First-principles data

LAK on r2SCAN geometries gives an H atom (neighbours In at 1.69 Å (which has 4 O); nearest O at 2.56 and 2.70 Å; H at 2.24 Å) at an O vacancy holding two H (charge 0; as two H on metals; the missing O was bonded to 2 In and 1 Ga; nearest metals In at 2.0 Å, Ga at 2.0 Å, In at 2.9 Å, Ga at 3.6 Å and Ga at 3.9 Å) in glassy InGaZnO₄ (remark: such values missed their lab check, which had only other elements; a learned potential made the glass; includes a lasting rearrangement of the glass) a ²H NMR quadrupolar coupling parameter C_Q of 0.068 MHz and an asymmetry ηQ of the quadrupole coupling tensor of 0.04.